Formula	Symmetry	Method	Mean atomic volume [A^3/atom]
trigonal ordered In0.5Al0.5P	P3m1, trigonal	GFN1-xTB (tight binding)	23.8
rhombohedral ordered Mg0.8Zn0.2Se	R3m, rhombohedral	PBEsol	25.4